Computed values

r2SCAN predicts that spinel titanium disulphide (strained +1.12% in shear between [001] and [110]) has a reflectance at 589 nm of 44.14 %, a refractive index at 589 nm of 2.501, an extinction coefficient at 589 nm of 2.377, a refractive index at 193 nm of 0.975 and an extinction coefficient at 193 nm of 1.779. Experiment gives unstrained TiS2 (P-3m1) a refractive index of 3.79 (at 589 nm, only one index listed).
HSE06+BSE gives tetragonal magnesium telluride [P42/mnm] (-1% [100] uniaxial strain) a reflectance at 589 nm of 21.58 % and a refractive index at 589 nm of 2.735.
PBEsol gives Heusler MnCo2Ge (ε_biax = +0.8% in the (001) plane) a reflectance at 589 nm of 58.73 %, a refractive index at 589 nm of 4.584, an extinction coefficient at 589 nm of 3.639, a refractive index at 193 nm of 2.013 and an extinction coefficient at 193 nm of 1.753.
rMGGAC predicts that trigonal Ga6P2BiSb3 [P3m1] has a reflectance at 589 nm of 33.23 %, a refractive index at 589 nm of 3.703, an extinction coefficient at 589 nm of 0.254, a refractive index at 193 nm of 1.193 and an extinction coefficient at 193 nm of 2.584.
WC predicts that orthorhombic PbGe2SSe2 [Imm2] (under an applied pressure of 6 GPa) has a reflectance at 589 nm of 61.35 %, an extinction coefficient at 589 nm of 3.784, a refractive index at 193 nm of 1.168 and an extinction coefficient at 193 nm of 1.793.
PBEsol predicts that orthorhombic Ge5CdSe4Te2 [Pmm2] has a reflectance at 589 nm of 56.25 %, a refractive index at 589 nm of 3.639, an extinction coefficient at 589 nm of 3.428, a refractive index at 193 nm of 0.846 and an extinction coefficient at 193 nm of 2.228.
r2SCAN gives cubic AuGeSb [F-43m] (+1% [110] uniaxial strain) a reflectance at 589 nm of 65.70 %, a refractive index at 589 nm of 2.966, an extinction coefficient at 589 nm of 4.343, a refractive index at 193 nm of 0.924 and an extinction coefficient at 193 nm of 2.227.
AM05 predicts that tetragonal TaFeGa5 [P4/mmm] (ε_biax = -2.25% in the (001) plane) has a reflectance at 589 nm of 50.49 %, a refractive index at 589 nm of 3.165, an extinction coefficient at 589 nm of 2.867, a refractive index at 193 nm of 1.395 and an extinction coefficient at 193 nm of 3.071.
PBEsol gives Pb2H3Cl [P-3m1] (on the lattice of Pb2H3Br) a reflectance at 589 nm of 42.99 %, a refractive index at 589 nm of 3.813, an extinction coefficient at 589 nm of 1.894, a refractive index at 193 nm of 0.952 and an extinction coefficient at 193 nm of 2.115.
PBEsol predicts that orthorhombic CdPb3SSe3 [Immm] (Imm2 configuration, 42% heteroatomic pairs) has a reflectance at 589 nm of 53.14 %, a refractive index at 589 nm of 5.351, an extinction coefficient at 589 nm of 2.311, a refractive index at 193 nm of 1.188 and an extinction coefficient at 193 nm of 1.564.
r2SCAN gives monoclinic tungsten diarsenide [C2/m] (ε_biax = -1.2% in the (100) plane) a reflectance at 589 nm of 45.23 %, a refractive index at 589 nm of 4.132, an extinction coefficient at 589 nm of 1.960, a refractive index at 193 nm of 2.011 and an extinction coefficient at 193 nm of 3.007.
PBEsol predicts that ThRhAs [P-43m] has a reflectance at 589 nm of 52.48 %, a refractive index at 589 nm of 3.185, an extinction coefficient at 589 nm of 3.049, a refractive index at 193 nm of 1.267 and an extinction coefficient at 193 nm of 2.260.
rev-vdW-DF2 gives orthorhombic vanadium(IV) sulfide [Fmm2] a reflectance at 589 nm of 45.29 %, a refractive index at 589 nm of 3.444, an extinction coefficient at 589 nm of 2.331, a refractive index at 193 nm of 1.086 and an extinction coefficient at 193 nm of 1.792.
PBEsol predicts that tetragonal Li8Hg [I4/mmm] has a reflectance at 589 nm of 86.32 %, a refractive index at 589 nm of 0.410, an extinction coefficient at 589 nm of 3.162, a refractive index at 193 nm of 0.614 and an extinction coefficient at 193 nm of 0.886.
DD-RSH-CAM gives orthorhombic Cs4Sr2Cl4IBr3 [Amm2] (remark: doubtful) a reflectance at 589 nm of 4.996 %, a refractive index at 589 nm of 1.576, an extinction coefficient at 589 nm of 0.000 and an extinction coefficient at 193 nm of 0.000.
PBEsol predicts that orthorhombic CaLi4P2 [Cmmm] has a reflectance at 589 nm of 32.01 %, a refractive index at 589 nm of 2.254, an extinction coefficient at 589 nm of 1.635, a refractive index at 193 nm of 1.260 and an extinction coefficient at 193 nm of 1.635.
vdW-DF-cx gives B2 NiTi [Pm-3m] a reflectance at 589 nm of 37.15 %, a refractive index at 589 nm of 3.388, an extinction coefficient at 589 nm of 1.520, a refractive index at 193 nm of 1.119 and an extinction coefficient at 193 nm of 1.881.
PBEsol gives tetragonal BaYFeNiO5 [P4mm] (remark: doubtful) a reflectance at 589 nm of 34.30 %, a refractive index at 589 nm of 1.579, an extinction coefficient at 589 nm of 1.721, a refractive index at 193 nm of 2.174 and an extinction coefficient at 193 nm of 0.739.
PBEsol gives monoclinic SnSi6C3Ge4 [Cm] (-0.75% [100] uniaxial strain) a reflectance at 589 nm of 52.01 %, a refractive index at 589 nm of 4.304, an extinction coefficient at 589 nm of 2.782, a refractive index at 193 nm of 1.369 and an extinction coefficient at 193 nm of 2.456.
G0W0+BSE gives BaZrO3 [I4/mcm] a reflectance at 589 nm of 14.39 % and a refractive index at 589 nm of 2.223.
LDA predicts that cubic Ca2CdSn [Fm-3m] has a reflectance at 589 nm of 54.38 %, a refractive index at 589 nm of 2.684, an extinction coefficient at 589 nm of 3.156, a refractive index at 193 nm of 0.815 and an extinction coefficient at 193 nm of 1.465.
PBEsol predicts that tetragonal SnPtNi6 [P4/mmm] has a reflectance at 589 nm of 68.17 %, an extinction coefficient at 589 nm of 4.176, a refractive index at 193 nm of 1.452 and an extinction coefficient at 193 nm of 1.957.